1. Rh₄Sn₃As [Pm], substitutional Pt impurity at the Rh site (next to 1 As, 2 Rh and 5 Sn), site fraction 1/16: PET-OMat-S (machine-learned potential) substitution energy E_sub -0.2 eV